Computed values

zinc-blende boron arsenide (+1.2% biaxial strain in the (001) plane) was studied in DFT (LDA), where its mean electron mass equals 0.30 m_e.
Within DFT-PBEsol, tetragonal Sc2GaN3 [I4/mmm] (-4.5% uniaxial strain along [001]) (remark: doubtful: the gap is so narrow that the bands may be inverted) is found to have a mean electron mass of 0.26 m_e.
cubic ordered AlAs0.25P0.75 [P-43m] was studied in WC, where its mean electron mass equals 0.29 m_e.
tetragonal Cd2BeSe3 [I-4m2] was studied in mBJ, where its mean electron mass equals 0.20 m_e.
zinc-blende GaP [F-43m] was studied in DFT-PBEsol, where its mean electron mass equals 0.31 m_e. When it is measured, the electron mass is 0.25 m_e (n-type, cyclotron mass, B along [100], pulsed-field cyclotron resonance).
Within PW91, trigonal SrGaSnH [P3m1] is found to have a mean electron mass of 0.03 m_e.
cubic barium fluoride [Fm-3m] (-1.5% uniaxial strain along [110]) was studied in MS2, where its mean electron mass equals 0.50 m_e.
Within PBE+D4, MgO (magnesia) (+1.5% shear strain between [001] and [110]) is found to have a mean electron mass of 0.35 m_e.